Computed values

* BaPbNb2O6 [P4mm], +1% biaxial strain in the (001) plane: PBEsol D(E) averaged from about 0.2 eV below to about 0.2 eV above EF 0.296 states/eV per atom, ⟨σ∥⟩ (tension positive) 3.526 GPa
* Cu3Ni2 [C2/m], (100) biaxial strain, ε = +0.75%: LDA (VWN) (remark: doubtful) D(E) averaged from about 0.2 eV below to about 0.2 eV above EF 0.727 states/eV per atom
* IrPt7 [Cmmm]: WC D(E) averaged from about 0.2 eV below to about 0.2 eV above EF 1.652 states/eV per atom
* NbP [P6_3/mmc]: PBE D(E) averaged from about 0.2 eV below to about 0.2 eV above EF 0.664 states/eV per atom, Fermi velocity averaged over the Fermi surface 3.558 10⁵ m/s, Voigt–Reuss–Hill shear modulus 63.90 GPa, polycrystalline Young's modulus (Hill) 170.6 GPa, elastic tensor component C11 239.6 GPa, elastic tensor component C12 124.9 GPa
* AuCdSn2 [P-3m1], (10-10) biaxial strain, ε = +3%: r²SCAN D(E) averaged from about 0.2 eV below to about 0.2 eV above EF 0.346 states/eV per atom
* GePb [F-43m]: PBEsol D(E) averaged from about 0.2 eV below to about 0.2 eV above EF 0.180 states/eV per atom, Fermi velocity averaged over the Fermi surface 8.199 10⁵ m/s
* MoNaO3 [R-3c], (0001) biaxial strain, ε = +0.5%: PBEsol D(E) averaged from about 0.2 eV below to about 0.2 eV above EF 0.214 states/eV per atom
* Au4GaPb [R3]: RPBE D(E) averaged from about 0.2 eV below to about 0.2 eV above EF 0.355 states/eV per atom